Simulation summary

When silicon (space group Fd-3m) substitutionally doped with gallium to 9.2×10²⁰ atoms/cm³ (1.85 atomic percent) (periodic array of neutral dopants, at the undoped r2SCAN lattice, no spin-orbit coupling) is calculated with LAK on r²SCAN geometries (remark: the same calculation in HSE06 missed its lab check), the plasma effective mass of holes (undoped host, rigid bands, same carrier density) is 0.387 m_e and the unscreened plasma frequency ħω_p (rigid-band model of the undoped host, same hole density) is 1.81 eV.
We ran HSE06 on r²SCAN+rVV10 geometries on P-doped 2H-WS2 (P63/mmc) with 1.56% of S sites substituted (5.7×10²⁰ cm⁻³) (bulk layered crystal, periodic array of neutral dopants, at the undoped r2SCAN+rVV10 lattice, no spin-orbit coupling) (remark: this method missed its lab check) and found that its plasma effective mass of holes (undoped host, rigid bands, same carrier density) is 0.715 m_e and its unscreened plasma frequency ħω_p (rigid-band model of the undoped host, same hole density) is 1.05 eV.
When Si3Ge (P-4m2) with Bi on 6.25% of the Ge sites (7.5×10²⁰ cm⁻³) (ordered alloy, periodic array of neutral dopants, at the undoped r2SCAN lattice, no spin-orbit coupling) is calculated with r²SCAN (remark: the same calculation in HSE06 missed its lab check; the sampled k-points may miss some valleys), the optical effective mass m*_opt of the dopant-free host with as many extra electrons and a uniform neutralizing background is 0.444 m_e and the unscreened ħω_p (undoped host, same electron count, jellium background) is 1.53 eV.
When 3C-SiC (space group F-43m) doped with 1.5×10²¹ cm⁻³ Te occupying 3.12% of the C sites (periodic array of neutral dopants, at the undoped r2SCAN lattice, no spin-orbit coupling) is calculated with LAK on r²SCAN geometries (remark: the same calculation in HSE06 missed its lab check), the optical effective mass m*_opt from rigidly filling the undoped host's conduction band with as many electrons is 0.419 m_e and the unscreened intraband plasma energy ħω_p of the dopant-free host with the Fermi level rigidly shifted to the same electron density is 3.15 eV.
We ran LAK on r²SCAN geometries on In-substituted SiGe (F-43m, 1.56% In occupancy on the Si site, 3.7×10²⁰ cm⁻³) (ordered alloy, periodic array of neutral dopants, at the undoped r2SCAN lattice, no spin-orbit coupling) (remark: the same calculation in HSE06 missed its lab check) and found that its plasma effective mass of holes (undoped host, rigid bands, same carrier density) is 0.314 m_e and its unscreened plasma frequency ħω_p (rigid-band model of the undoped host, same hole density) is 1.27 eV.
We ran r²SCAN on Ga-substituted SiGe (F-43m, 3.7% Ga occupancy on the Ge site, 8.7×10²⁰ cm⁻³) (ordered alloy, periodic array of neutral dopants, at the undoped r2SCAN lattice, no spin-orbit coupling) (remark: the same calculation in HSE06 missed its lab check) and found that its plasma effective mass of holes (undoped host, rigid bands, same carrier density) is 0.325 m_e and its unscreened plasma frequency ħω_p (rigid-band model of the undoped host, same hole density) is 1.92 eV.
We ran TASK on r²SCAN geometries on Si3Ge (P-4m2) with As on 4.17% of the Si sites (1.5×10²¹ cm⁻³) (ordered alloy, periodic array of neutral dopants, site beside 2 Si and 2 Ge, at the undoped r2SCAN lattice, site symmetry mm2, no spin-orbit coupling) (remark: the same calculation in HSE06 missed its lab check; another form is close in energy, and other methods may prefer it) and found that its optical effective mass m*_opt from rigidly filling the undoped host's conduction band with as many electrons is 0.453 m_e and its unscreened intraband plasma energy ħω_p of the dopant-free host with the Fermi level rigidly shifted to the same electron density is 2.14 eV.
We ran TASK on r²SCAN geometries on Si3Ge (P-4m2) doped with boron to 7.5×10²⁰ cm⁻³ (6.25% of the germanium sites) (ordered alloy, periodic array of neutral dopants, at the undoped r2SCAN lattice, no spin-orbit coupling) (remark: the same calculation in HSE06 missed its lab check) and found that its plasma effective mass of holes (undoped host, rigid bands, same carrier density) is 0.315 m_e and its unscreened plasma frequency ħω_p (rigid-band model of the undoped host, same hole density) is 1.82 eV.
When 3C-SiC (F-43m) with N on 0.926% of the C sites (4.5×10²⁰ cm⁻³) (periodic array of neutral dopants, at the undoped r2SCAN lattice, no spin-orbit coupling) is calculated with LAK on r²SCAN geometries (remark: the same calculation in HSE06 missed its lab check), the optical effective mass m*_opt from rigidly filling the undoped host's conduction band with as many electrons is 0.337 m_e and the unscreened intraband plasma energy ħω_p of the dopant-free host with the Fermi level rigidly shifted to the same electron density is 1.35 eV.